Simulation summary

NiMn2O4 [Imma], at 600 K by r2SCAN+U => frequency at 50% cumulative lattice thermal conductivity for 100 nm grains 96 cm^-1, frequency at 90% cumulative lattice thermal conductivity for 100 nm grains 309 cm^-1